Computed values

1. Ta5Mo (P-3m1): PBEsol+DMFT largest lasting moment of a d shell in the paramagnet 0.080 μB, largest instantaneous moment of a d shell 1.734 μB, mass enhancement of the quasiparticles 1.012